Simulation summary

HfSiF8 (space group R-3m, no. 166) by r²SCAN+rVV10 => volume 10.6 Å³/atom
AlMg2AgSe4 (space group I-42m, no. 121) by r²SCAN+rVV10 => volume 25.2 Å³/atom
InGa3O6 (space group Cm) by r2SCAN meta-GGA => volume 11.7 Å³/atom
AuYTl2S3 (space group C2/c, no. 15) by r²SCAN+rVV10 => volume 26.0 Å³/atom
Zr2SBr2 (space group R-3m, no. 166) by r²SCAN+D4 => volume 22.2 Å³/atom
K4MnGa3O8(OH)4 (space group P1) by r2SCAN meta-GGA => volume 13.9 Å³/atom
Cu2O(SeO4) (space group Fddd) by r2SCAN meta-GGA => volume 12.0 Å³/atom
MgLiNaTe2 (space group P3m1, no. 156) by r²SCAN+rVV10 => volume 27.7 Å³/atom